Simulation summary

We ran r2SCAN+rVV10 on I4/mmm CaO2(001)/P2_1/c La2SiO5(100) and found that its interfacial work of separation is 0.98 J m-2, its shortest interatomic distance across the interface is 2.32 Å and its interfacial dipole is 0.77 eV.